Simulation summary

When a two-dimensional crystal of In2 S1 Te1 is calculated with r2SCAN meta-GGA (remark: doubtful: it includes the strain energy of another functional's geometry), the ΔE$_{mix}$ vs. isostructural 2D InTe and 2D InS is 13.33 meV atom⁻¹.